Formula	Space group	Theory	Bulk modulus [GPa]
HfZr$_{2}$Zn$_{3}$	P4/mmm, No. 123	DFT-HSE06	113
ZnSnBi2	I-42d	PET-OMat-S (machine-learned potential)	35
Zr$_{3}$AgZn$_{2}$	P4/mmm, No. 123	MACE-MPA-0 (machine-learned potential)	94
AgCuIn	I4mm, No. 107	PET-MAD-S 1.6 (machine-learned potential)	90
K2CaHfS4	P2/m	PET-OMat-S (machine-learned potential)	43
Sr2IrO3	Immm	DFT-PBEsol	122
LuGeBi	Cmcm, No. 63	DFT-PBEsol	71
La$_{2}$PdSn	P4/mmm, No. 123	DFT-PBEsol	59
Ba2HfOS3	Immm	DFT-PBEsol	77
Ta$_{5}$Ru	Cmmm, No. 65	DFT-PBEsol	230
TiAgAl$_{5}$	P4/mmm, No. 123	EAM (force field)	86
ZnCdAl$_{2}$I$_{8}$	P1, No. 1	rVV10	13